Calculated properties

A Ga atom (bonded to 4 O; 3.93 Å from the defect) at an O vacancy (charge +2; the missing O was bonded to 2 In and 1 Ga; nearest metals Ga at 2.4 Å, In at 2.6 Å, Ga at 3.2 Å, In at 3.3 Å and Zn at 3.4 Å) in amorphous phase of In-Ga-Zn-O with 3:1:2 cation stoichiometry was studied in HSE06 on r²SCAN geometries (remark: such values missed their lab check; a learned potential made the glass), where its ⁷¹Ga quadrupolar coupling constant C_Q equals 17.3 MHz. Within PBEsol + harmonic transition-state theory on rescaled r²SCAN geometries and vibrations, O_{i} diffusion in Al2Cu [I4/mcm, tetragonal] (parallel to [001], where diffusion is fastest) (remark: not checked against measurements) is found to have a log10 of the diffusion coefficient in m²/s at 100 °C of -21.9, a log10 of the diffusion coefficient in m²/s at 400 °C of -14.8, a log10 of the diffusion coefficient in m²/s at 800 °C of -11.5, an activation energy for diffusion from the Arrhenius slope at 400 °C of 1.18 eV and a log10 D0 (D0 in m²/s, T = 400 °C) of -6.0. (3-aminopropyl)triethoxysilane adsorbed on hydroxylated monoclinic ZrO2(-111), with 4.5 bridging OH per nm² (non-dissociative adsorption, θ = 0.75 nm⁻²) was studied in ωB97M-V//r²SCAN+rVV10 (remark: not checked against measurements; a bond of the surface opens), where its energy of adsorption, negative when adsorption is favorable equals -2.23 eV. Within ωB97M-V//ωB97X-D3(BJ), gaseous NiF(acac)⁺ (cation of: (acetylacetonato)fluoronickel) (remark: a ground state's spin is unsure; spin-contaminated) is found to have a ground-state multiplicity of 2. the transition state of the gas-phase reaction Hf(CH3O)3Cp + Si(NH2)4 → Hf(CH3O)2(NH2)Cp + Si(NH2)3(OCH3) (singlet path, step 1 of 2; second reactant: a molecular model of an amino group; surface modeled: silicon nitride) was studied in ωB97X-D3(BJ) (remark: another of the model's groups binds in the highest saddle, which may lie too low), where its Hf-O internuclear distance for the bond broken in going from reactants to products equals 2.21 Å, its Hf-O Mayer bond order (bond broken by the reaction) equals 0.50, its Si-N internuclear distance for the bond broken in going from reactants to products equals 1.80 Å, its Si-N Mayer bond order (bond broken by the reaction) equals 0.97, its separation of the hafnium and nitrogen atoms between which the reaction forms a bond equals 2.38 Å and its Mayer bond order of the Hf–N bond formed in the reaction equals 0.45. Within r²SCAN + Landauer transport, Ti impurity at the hcp Ru (11-21)[1-100] symmetric tilt GB (taking the place of ruthenium atoms, 2.39 solute atoms per square nanometre) (remark: this method missed its lab check on pure metals' clean boundaries; may not be converged) is found to have a solute contribution to the specific grain boundary resistance of 0.115 fΩ m², a RA of 0.511 fΩ m², a mean reflection coefficient for electrons of 44.5 % and a G/A (Landauer) of 0.8704 ×10¹⁵ S/m². Within transition-state theory on HSE06-D3(BJ)//r²SCAN+rVV10, the reaction Mo(cht)(CO)3 → Mo(cht)(CO)2* + CO (Mo(cht)(CO)3 = tricarbonyl(cycloheptatriene)molybdenum) on amorphous SiO2 surface with an OH density of 4.1 nm⁻² (1.45 nm² supercell, gas pressure 10 Pa) (remark: r2SCAN+rVV10 missed its lab check on sticking probabilities; one patch of a glass that a learned potential made; the slab has a lower form) is found to have a log10 of the net rate per site in s⁻¹ at 150 °C, ignoring competing reactions of -8.7, a log10 of the net rate per site in s⁻¹ at 250 °C, ignoring competing reactions of -7.2, a log10 of the net rate per site in s⁻¹ at 350 °C, ignoring competing reactions of -6.3 and a log10 of the net rate per site in s⁻¹ at 450 °C, ignoring competing reactions of -5.5. Within scalar-relativistic ωB97M-V, the Nb–Pt pair (neutral atoms, isolated) (lowest-energy electronic solution found, vs. two non-interacting atoms) (remark: not checked against measurements; lacks spin-orbit coupling, which matters here) is found to have a two-body interaction energy at 1.8 Å separation of 0.048 eV and a two-body interaction energy at 2 Å separation of -3.047 eV.